DFT results

InPbSe (R-3m) by DFT (LDA) (remark: doubtful: it relaxed to a cell whose proportions differ from the given one's by over 8%) => bulk modulus 34 GPa
BaSr2Ti3O9 (P4/mmm) by DFT-PBEsol => unit cell dimension a 3.922 Å, c-axis length 11.76 Å, ρ 5.508 g cm⁻³, average nearest-neighbor distance 2.114 Å